Within DFT-r2SCAN, an O atom (bonded to 4 Zn; 3.06 Å from the defect) at an O vacancy (charge +2; the missing O was bonded to 2 In and 1 Zn; nearest metals In at 2.3 Å, Zn at 2.3 Å, In at 2.7 Å, Zn at 2.8 Å and Zn at 2.9 Å) in amorphous InZnO_x (In/Zn = 1/3) (remark: not checked against measurements; a learned potential made the glass; without the cell's charged background, about 0.2 eV higher per unit of positive charge; with the core hole its sign may differ) is found to have an O 1s XPS binding energy shift (initial-state approximation) referenced to the mean of all O sites in the defect-free film of 0.36 eV and an initial-state chemical shift of the O 1s XPS binding energy from the same atom's defect-free value of 0.25 eV.
Within DFT-r2SCAN, an O atom (bonded to 2 In and 1 Ga; 3.20 Å from the defect) at an O vacancy (charge 0; the missing O was bonded to 2 In and 1 Zn; nearest metals Zn at 1.6 Å, In at 1.9 Å, In at 2.5 Å, Ga at 3.0 Å and Ga at 3.5 Å) in InGaZnO4 in a low-density amorphous state at 4.75 g/cm³ (remark: not checked against measurements; a learned potential made the glass; with the core hole its sign may differ) is found to have an O 1s XPS binding energy shift (initial-state approximation) referenced to the mean of all O sites in the defect-free film of 0.04 eV and an initial-state chemical shift of the O 1s XPS binding energy from the same atom's defect-free value of 0.22 eV.
Within DFT-r2SCAN, an O atom (bonded to 2 In and 1 Ga; 3.25 Å from the defect) at an O vacancy (charge +2; the missing O was bonded to 4 In; nearest metals In at 2.0 Å, In at 2.2 Å, In at 2.5 Å, Ga at 3.2 Å and In at 3.5 Å) in amorphous InGaO_x (In/Ga = 1/2) (remark: not checked against measurements; a learned potential made the glass; includes a lasting rearrangement of the glass; without the cell's charged background, about 0.2 eV higher per unit of positive charge; with the core hole its sign may differ) is found to have an O 1s XPS binding energy shift (initial-state approximation) referenced to the mean of all O sites in the defect-free film of 0.25 eV and an initial-state chemical shift of the O 1s XPS binding energy from the same atom's defect-free value of 0.02 eV.
Within DFT-r2SCAN, an O atom (bonded to 1 In and 3 Zn; 2.99 Å from the defect) at an O vacancy (charge 0; the missing O was bonded to 1 Ga and 3 Zn; nearest metals Zn at 1.5 Å, Ga at 1.6 Å, Zn at 2.2 Å, Zn at 2.6 Å and Zn at 2.8 Å) in amorphous In-Ga-Zn-O (In:Ga:Zn = 1:1:4) (remark: not checked against measurements; a learned potential made the glass; includes a lasting rearrangement of the glass; with the core hole its sign may differ) is found to have an O 1s XPS binding energy shift (initial-state approximation) referenced to the mean of all O sites in the defect-free film of -0.01 eV and an initial-state chemical shift of the O 1s XPS binding energy from the same atom's defect-free value of 0.22 eV.
Within DFT-r2SCAN, an O atom (bonded to 3 In; 3.27 Å from the defect) at an O vacancy (charge 0; the missing O was bonded to 4 In; nearest metals In at 1.8 Å, In at 2.2 Å, In at 2.9 Å, In at 3.0 Å and In at 3.1 Å) in In2O3 in the amorphous phase (remark: not checked against measurements; a learned potential made the glass; it may ionize in a larger cell; includes a lasting rearrangement of the glass; with the core hole its sign may differ) is found to have an O 1s XPS binding energy shift (initial-state approximation) referenced to the mean of all O sites in the defect-free film of -0.28 eV and an initial-state chemical shift of the O 1s XPS binding energy from the same atom's defect-free value of -0.18 eV.
Within DFT-r2SCAN, an O atom (bonded to 3 In and 1 Zn; 3.46 Å from the defect) at interstitial H (charge -1; as H on metal; nearest metals Ga at 1.8 Å, In at 1.8 Å, Zn at 2.9 Å, In at 3.0 Å and In at 3.3 Å) in amorphous In-Ga-Zn oxide (In:Ga:Zn = 3:1:2) (remark: not checked against measurements; a learned potential made the glass; usually not the lowest form at this charge; without the cell's charged background, about 0.2 eV higher per unit of positive charge; with the core hole its sign may differ) is found to have an O 1s XPS binding energy shift (initial-state approximation) referenced to the mean of all O sites in the defect-free film of -0.11 eV and an initial-state chemical shift of the O 1s XPS binding energy from the same atom's defect-free value of -0.03 eV.
Within DFT-r2SCAN, an O atom (bonded to 1 In, 1 Ga and 1 Zn; 2.25 Å from the defect) at interstitial H (charge -1; as a hydroxyl; nearest metals Ga at 2.4 Å, In at 2.5 Å, In at 2.6 Å, Zn at 2.7 Å and In at 3.0 Å) in amorphous In-Ga-Zn-O (In:Ga:Zn = 2:1:1) (remark: not checked against measurements; a learned potential made the glass; it may ionize in a larger cell; metals trap two of the electrons, and in HSE06 such forms are almost never as stable as charge +1; without the cell's charged background, about 0.2 eV higher per unit of positive charge; with the core hole its sign may differ) is found to have an O 1s XPS binding energy shift (initial-state approximation) referenced to the mean of all O sites in the defect-free film of -0.16 eV and an initial-state chemical shift of the O 1s XPS binding energy from the same atom's defect-free value of -0.05 eV.
An O atom (bonded to 3 In and 1 Zn; 2.60 Å from the defect) at an O vacancy holding one H (charge -1; as H on metal; the missing O was bonded to 3 In and 1 Ga; nearest metals Ga at 1.6 Å, In at 2.2 Å, In at 2.4 Å, In at 2.5 Å and Ga at 3.4 Å) in amorphous In-Ga-Zn-O (In:Ga:Zn = 2:1:2) was studied in DFT-r2SCAN (remark: not checked against measurements; a learned potential made the glass; the structure isn't a minimum in HSE06; it may ionize in a larger cell; metals trap two of the electrons, and in HSE06 such forms are almost never as stable as charge +1; without the cell's charged background, about 0.2 eV higher per unit of positive charge; with the core hole its sign may differ), where its O 1s XPS binding energy shift (initial-state approximation) referenced to the mean of all O sites in the defect-free film equals 0.15 eV and its initial-state chemical shift of the O 1s XPS binding energy from the same atom's defect-free value equals -0.01 eV.
An O atom (bonded to 1 In, 1 Ga and 1 Zn; 2.97 Å from the defect) at an O vacancy (charge 0; the missing O was bonded to 1 In and 2 Ga; nearest metals Ga at 1.5 Å, In at 1.7 Å, Ga at 2.9 Å, In at 3.0 Å and Zn at 3.2 Å) in amorphous In-Ga-Zn-O (In:Ga:Zn = 4:2:3) was studied in DFT-r2SCAN (remark: not checked against measurements; a learned potential made the glass; with the core hole its sign may differ), where its O 1s XPS binding energy shift (initial-state approximation) referenced to the mean of all O sites in the defect-free film equals 0.01 eV and its initial-state chemical shift of the O 1s XPS binding energy from the same atom's defect-free value equals 0.37 eV.
An O atom (bonded to 1 In and 2 Ga; 2.98 Å from the defect) at interstitial H (charge +1; as a hydroxyl; nearest metals Zn at 2.5 Å, In at 2.5 Å, Ga at 2.5 Å, Zn at 2.6 Å and In at 2.7 Å) in amorphous In-Ga-Zn oxide (In:Ga:Zn = 1:3:2) was studied in DFT-r2SCAN (remark: not checked against measurements; a learned potential made the glass; without the cell's charged background, about 0.2 eV higher per unit of positive charge; with the core hole its sign may differ), where its O 1s XPS binding energy shift (initial-state approximation) referenced to the mean of all O sites in the defect-free film equals 0.49 eV and its initial-state chemical shift of the O 1s XPS binding energy from the same atom's defect-free value equals 0.01 eV.
Within DFT-r2SCAN, an O atom (bonded to 2 In and 1 Ga; to 1 In and 2 Ga without the defect; 3.71 Å from the defect) at an O vacancy (charge 0; the missing O was bonded to 1 In and 2 Ga; nearest metals In at 1.7 Å, Ga at 1.8 Å, Ga at 2.5 Å, Ga at 3.3 Å and In at 3.4 Å) in amorphous In-Ga oxide (In:Ga = 2:1) (remark: not checked against measurements; a learned potential made the glass; includes a lasting rearrangement of the glass; with the core hole its sign may differ) is found to have an O 1s XPS binding energy shift (initial-state approximation) referenced to the mean of all O sites in the defect-free film of 0.10 eV and an initial-state chemical shift of the O 1s XPS binding energy from the same atom's defect-free value of -0.53 eV.
Within DFT-r2SCAN, an O atom (bonded to 2 In and 1 Ga; 2.42 Å from the defect) at interstitial H (charge +1; as a hydroxyl; nearest metals In at 2.5 Å, In at 2.7 Å, Ga at 3.0 Å, In at 3.2 Å and In at 3.3 Å) in amorphous In-Ga-Zn-O (In:Ga:Zn = 1:4:1) (remark: not checked against measurements; a learned potential made the glass; without the cell's charged background, about 0.2 eV higher per unit of positive charge; with the core hole its sign may differ) is found to have an O 1s XPS binding energy shift (initial-state approximation) referenced to the mean of all O sites in the defect-free film of -0.24 eV and an initial-state chemical shift of the O 1s XPS binding energy from the same atom's defect-free value of 0.08 eV.
An O atom (bonded to 2 Ga and 1 Zn; 3.61 Å from the defect) at interstitial H (charge -1; as H on metal; nearest metals Ga at 1.5 Å, Ga at 2.0 Å, Ga at 3.2 Å, Zn at 3.3 Å and Ga at 3.6 Å) in amorphous GaZnO_x (Ga/Zn = 5/1) was studied in DFT-r2SCAN (remark: not checked against measurements; a learned potential made the glass; usually not the lowest form at this charge; includes a lasting rearrangement of the glass; without the cell's charged background, about 0.2 eV higher per unit of positive charge; with the core hole its sign may differ), where its O 1s XPS binding energy shift (initial-state approximation) referenced to the mean of all O sites in the defect-free film equals -0.42 eV and its initial-state chemical shift of the O 1s XPS binding energy from the same atom's defect-free value equals 0.00 eV.
Within DFT-r2SCAN, an O atom (bonded to 4 In; 2.86 Å from the defect) at interstitial H (charge +1; as a hydroxyl; nearest metals Ga at 2.3 Å, In at 2.6 Å, In at 2.8 Å, In at 3.0 Å and In at 3.0 Å) in amorphous InGaO_x (In/Ga = 3/1) (remark: not checked against measurements; a learned potential made the glass; without the cell's charged background, about 0.2 eV higher per unit of positive charge; with the core hole its sign may differ) is found to have an O 1s XPS binding energy shift (initial-state approximation) referenced to the mean of all O sites in the defect-free film of -0.06 eV and an initial-state chemical shift of the O 1s XPS binding energy from the same atom's defect-free value of 0.10 eV.
An O atom (bonded to 3 In; 3.81 Å from the defect) at interstitial H (charge +1; as a hydroxyl; nearest metals In at 2.6 Å, In at 2.7 Å, In at 2.8 Å, Ga at 3.0 Å and In at 3.2 Å) in amorphous In-Ga-Zn oxide (In:Ga:Zn = 10:1:1) was studied in DFT-r2SCAN (remark: not checked against measurements; a learned potential made the glass; without the cell's charged background, about 0.2 eV higher per unit of positive charge; with the core hole its sign may differ), where its O 1s XPS binding energy shift (initial-state approximation) referenced to the mean of all O sites in the defect-free film equals -0.17 eV and its initial-state chemical shift of the O 1s XPS binding energy from the same atom's defect-free value equals 0.09 eV.
An O atom (bonded to 1 In and 2 Ga; 3.11 Å from the defect) at interstitial H (charge -1; as H on metal; nearest metals In at 1.8 Å, In at 1.9 Å, Ga at 2.7 Å, Ga at 3.2 Å and In at 3.4 Å) in amorphous In-Ga-Zn-O (In:Ga:Zn = 2:2:1) was studied in DFT-r2SCAN (remark: not checked against measurements; a learned potential made the glass; usually not the lowest form at this charge; without the cell's charged background, about 0.2 eV higher per unit of positive charge; with the core hole its sign may differ), where its O 1s XPS binding energy shift (initial-state approximation) referenced to the mean of all O sites in the defect-free film equals -0.07 eV and its initial-state chemical shift of the O 1s XPS binding energy from the same atom's defect-free value equals -0.14 eV.
An O atom (bonded to 1 In and 2 Ga; 3.97 Å from the defect) at an O vacancy holding one H (charge +1; as H on metal; the missing O was bonded to 3 Ga; nearest metals Ga at 2.0 Å, Ga at 2.2 Å, Ga at 2.7 Å, Ga at 3.0 Å and Ga at 3.3 Å) in amorphous InGaO_x (In/Ga = 1/5) was studied in DFT-r2SCAN (remark: not checked against measurements; a learned potential made the glass; includes a lasting rearrangement of the glass; without the cell's charged background, about 0.2 eV higher per unit of positive charge; with the core hole its sign may differ), where its O 1s XPS binding energy shift (initial-state approximation) referenced to the mean of all O sites in the defect-free film equals -0.01 eV and its initial-state chemical shift of the O 1s XPS binding energy from the same atom's defect-free value equals 0.05 eV.